First-principles data

| compound | symmetry | functional | remark | net moment [μB/atom] |
|---|---|---|---|---|
| Mn2FeCoO4 | I-4 | DFT (r2SCAN) | not the ground state | 2.10 |